DFT results

Ca$_4$MgS$_5$ (space group Immm, No. 71) was studied in DFT (LDA) (remark: doubtful), where its m$_e$* equals 0.41 m_0.